Calculations on the Ta(CH<sub>3</sub>O)<sub>4</sub>(HCHO) + NH<sub>3</sub> abstraction channel of the gas-phase Ta(CH<sub>3</sub>O)<sub>5</sub> + NH<sub>2</sub> reaction with transition-state theory with Eckart tunneling on ωB97M-V//ωB97X-D3(BJ) (remark: not checked against measurements; overstated, as the saddle lies below the reactants) yield a log10 of the rate constant in cm³ molecule⁻¹ s⁻¹ (100 °C, high-pressure limit) of -11.0, a log10 of the rate constant in cm³ molecule⁻¹ s⁻¹ (200 °C, high-pressure limit) of -11.7, a log10 of the rate constant in cm³ molecule⁻¹ s⁻¹ (300 °C, high-pressure limit) of -12.0 and a log10 of the rate constant in cm³ molecule⁻¹ s⁻¹ (400 °C, high-pressure limit) of -12.2.